First-principles data

- Ge$_3$Si$_5$ (space group R3m): HSE06 hybrid DFT theoretical smallest direct gap 1.455 eV
- Zr$_8$SeS$_3$ (space group Imm2): PET-MAD-S 1.6 (machine-learned potential) transverse sound velocity v$_t$ of the polycrystalline aggregate 2.839 km/s, Debye temperature (elastic) 343.3 K
- Al$_3$Rh$_2$ (space group P-3m1): HSE06 hybrid DFT (remark: without LO-TO splitting) top zone-centre optical mode 348 1/cm
- V$_4$CN$_3$ (space group P2/m): r2SCAN meta-GGA D$_{calc}$ 6.249 g/cm^3, average nearest-neighbour interatomic distance 2.044 Å, cell length a 4.828 Å, lattice constant b 2.785 Å, length of lattice vector c 5.096 Å, angle β between the conventional lattice vectors a and c 90.00 degrees